{"formula": "Ag7Al3", "sg": "P-1", "case": "(001) surface, 14.0 Å film", "xc": "optB88-vdW", "electronic density of states near the Fermi level (within about 0.2 eV) [states/eV per atom]": 0.338}
{"formula": "C40 NbSi2", "sg": "P6222", "case": "(0001) surface, 13.1 Å film", "xc": "LDA", "electronic density of states near the Fermi level (within about 0.2 eV) [states/eV per atom]": 0.666}
{"formula": "Zr6CO2", "sg": "No. 162", "xc": "r²SCAN+rVV10", "electronic density of states near the Fermi level (within about 0.2 eV) [states/eV per atom]": 0.780}
{"formula": "Hf3ZrS4Te4", "sg": "No. 6", "case": "nanosheet, 2 layers", "xc": "r²SCAN+D3(BJ)", "electronic density of states near the Fermi level (within about 0.2 eV) [states/eV per atom]": 0.107}